AMSET (on r²SCAN's bands) gives cubic Cs2Sn2O3 (I213) (wavelength: 355, thickness: 2000, diameter: 50, bias: 3, gap: HSE06, bands: semilocal) an electron mobility in the photodiode of 29.4 cm2/V·s and a μ_p in the photodiode of 58.3 cm2/V·s.